Simulation summary

crystal; space group; functional; remark; formation enthalpy [eV atom⁻¹]
LaIn₂BO₆; R32, rhombohedral; DFT-LDA; doubtful: it includes the strain energy of another functional's geometry; -2.20